Simulation summary

r2SCAN run on reduced-density amorphous InGaZnO4 (ρ = 5.24 g cm⁻³), O atom (bonded to 1 Ga and 2 Zn at 1.88 to 2.01 Å), sample 2, generated by quenching, no defect introduced (remark: such values missed their lab check; a learned potential made the glass) finished: ¹⁷O quadrupolar coupling constant C_Q = 3.17 MHz, EFG asymmetry parameter η = 0.41